compound; system; functional; remark; pre-recoil Bader charge Q_B of the Si that receives the kick [e]; average net atomic charge (Bader) per Si atom bonded to it before the recoil is applied [e]
Si(100)(2×1) with Cl–Si–Si–Cl dimers after replacement of Cl by F to a coverage of 5.1 × 10¹⁴ atoms/cm²; recoil ejection of SiF from the surface, COM kick to SiF along the outward normal, 3 Si-Si bonds to slab, group's Si at depth 1.93 Å from topmost atom, A_cell = 1.18 nm², T = 0 K; r²SCAN; Bader's method divides the host's own bonds unreliably; 0.82; 0.31